DFT results

r2SCAN gives Au2ZnSiO4 (I-4) a volume per atom of 13.1 Å³ per atom.
r2SCAN gives NaLiTe (Pnma) a computed E$_g$^dir of 3.093 eV.
revTPSS predicts that Al4SeS3Cl4 (P1) (remark: doubtful: it includes the strain energy of another functional's geometry) has a formation enthalpy of -1.26 eV per atom.
MACE-MPA-0 (machine-learned potential) predicts that CrCo5 (P4/mmm) has a bulk modulus K of 211 GPa.
PBEsol predicts that HgInPSe (R3m) has a stiffness matrix element C44 of 19.01 GPa, a Poisson's ratio (Hill) of 0.331, a longitudinal sound speed in the polycrystalline material of 3.672 km/s, a polycrystalline shear wave velocity of 1.846 km/s and a Θ$_D$ (elastic) of 205.5 K.
r2SCAN+rVV10 gives Sr$_3$PbO$_4$ (Amm2) a density of 6.455 g/cm³, a mean NN distance of 2.452 Å, an a-axis length of 5.121 Å, a unit-cell parameter b of 7.377 Å, a unit-cell parameter c of 7.274 Å and a Pb–neighbour distance averaged over the 4 closest atoms of 2.417 Å.
SCAN gives CaO2 (Immm) a computed E$_g$^dir of 2.899 eV.
PBEsol gives Cu$_2$SnGeAs$_4$ (I$\bar{4}$) a bulk modulus K of 73 GPa.
HSE06 predicts that BaSrAsI (R3m) (-0.8% biaxial strain in the (11-20) plane) has a strain along the (11$\bar{2}$0) plane normal of 0.496 %.
PET-OMat-S (machine-learned potential) gives Nb2W2VC5 (P3m1) a stiffness matrix element C44 of 115.0 GPa, a Poisson's ratio (Hill) of 0.282, a longitudinal sound speed in the polycrystalline material of 7.160 km/s, a polycrystalline shear wave velocity of 3.947 km/s and a Θ$_D$ (elastic) of 593.1 K.
PBEsol predicts that BaRuFeS6 (P-6m2) (remark: without LO-TO splitting) has a highest-frequency Γ mode without LO–TO splitting of 432 cm-1.
PBEsol gives TaWN$_2$ (P31m) (remark: doubtful) a bulk resistivity at room temperature of 96.9 μΩ·cm.
r2SCAN gives Mg$_2$ZnCo$_2$O$_5$ (Imm2) a magnetization M of 0.60 μB per atom.
PBEsol gives Cd3PBrI2 (Pm) a softest optical mode frequency at q = 0 (negative if unstable) of 23.64 cm-1.
PBEsol gives Mg2CdZnO4 (P-4m2) (+1% uniaxial strain along [001]) a softest optical mode frequency at q = 0 (negative if unstable) of 75.18 cm-1.
r2SCAN gives RbCsAg3AuAs2 (Cm) a mean bond length between the As site and its 4 nearest neighbours of 2.474 Å.